HSE06 hybrid DFT predicts that B2PAs (No. 115) (ε_biax = +0.75% in the (100) plane) has a volume of 12.7 Å³ per atom.
LDA+U predicts that NiSnF6 (No. 148) (under an applied pressure of 2.5 GPa) has a net magnetic moment of 0.25 μB per atom.
DFT-LDA gives SeOCl2 (No. 11) (remark: doubtful: it relaxed to a cell whose proportions differ from the given one's by over 8%) a volume of 21.0 Å³ per atom.
rVV10 predicts that ZrTeS4 (P2/m) (+5.4% shear strain between [100] and [010]) has a calculated smallest direct gap of 1.051 eV.
revPBE0 gives Sn5SeTe4 (No. 12) a volume of 31.7 Å³ per atom.
HSE06 hybrid DFT gives BaBi2S6 (P-31m) a volume of 29.9 Å³ per atom.
PET-OMAD-S (machine-learned potential) gives Cs2Rb2BeP2 (No. 166) a formation energy of -0.35 eV per atom.
PET-MAD-S 1.6+D3(BJ) (machine-learned potential) predicts that TiS3 (No. 63) (ε_biax = -0.75% in the (010) plane) has a lowest optical phonon at the zone centre (negative if imaginary) of 70.14 cm⁻¹.
GGA-PBEsol predicts that HfNb2Ti3N6 (No. 149) has a bulk modulus of 288 GPa.
GGA-PBEsol gives CsRbCaBrI3 (Imm2) a volume of 45.1 Å³ per atom.
GGA-PBEsol gives Ti4AlSnC2 (No. 187) a formation energy of -0.80 eV per atom.
PET-OMAD-S (machine-learned potential) predicts that Ca2AuP (No. 160) (remark: without LO-TO splitting) has a highest zone-center phonon frequency of 263 cm⁻¹.
PET-OMat-S (machine-learned potential) gives KLiTlSb (R3m) a volume of 33.6 Å³ per atom.
GGA-PBEsol gives CuNbAl2 (No. 123) an elastic constant C13 of 96.03 GPa, an elastic constant C33 of 249.7 GPa, an elastic constant C44 of 101.2 GPa, a Drude plasma energy (mean over directions) of 4.725 eV, a Drude plasma energy (in the basal plane) of 4.681 eV and a Drude plasma energy (along c) of 4.812 eV.
HSE06 hybrid DFT predicts that SrPdO3 (No. 12) (ε_biax = +1% in the (010) plane) has a calculated smallest direct gap of 3.387 eV.
SOGGA predicts that ScZrMo4 (No. 216) has a density of states within about 0.2 eV of the Fermi level of 0.722 states/eV per atom.
HSE06 hybrid DFT gives BaNiBiO6 (No. 149) (remark: doubtful: the run may have ended in a false, metastable or unconverged electronic or spin state) a density of states within about 0.2 eV of the Fermi level of 0.341 states/eV per atom.
r2SCAN meta-GGA gives Y6Ge2TeSe3 (No. 5) a mean distance from Te to its 6 nearest neighbours of 3.054 Å and a mean distance from Se to its 6 nearest neighbours of 2.959 Å.
PET-OMAD-S (machine-learned potential) predicts that TiV2C2 (No. 71) has a formation energy of -0.72 eV per atom.
HSE06+BSE gives MgNiO2 (No. 47) (uniaxially strained by -4.5% along [001], zero transverse strain) a binding energy of the lowest direct exciton of 3.423 eV.
HSE06 hybrid DFT gives Li2YInSeS3 (Pm) a calculated band gap of 1.84 eV.
r2SCAN meta-GGA gives HfZrTiN3 (No. 156) a density of states within about 0.2 eV of the Fermi level of 0.346 states/eV per atom, a Drude plasma energy (mean over directions) of 6.890 eV, a Drude plasma energy (in the basal plane) of 6.920 eV, a Drude plasma energy (along c) of 6.829 eV, a resistivity times mean free path, ρλ (mean over directions) of 8.222 10⁻¹⁶ Ω m² and a resistivity times mean free path, ρλ (in the basal plane) of 7.803 10⁻¹⁶ Ω m².
HSE06+D3 gives AlSeI (C2/m) a calculated smallest direct gap of 2.820 eV.
WC gives SrPdAuAg (No. 119) (in the CaPdAuAg lattice) a density of states within about 0.2 eV of the Fermi level of 0.241 states/eV per atom and a mean Fermi velocity of 8.567 10⁵ m/s.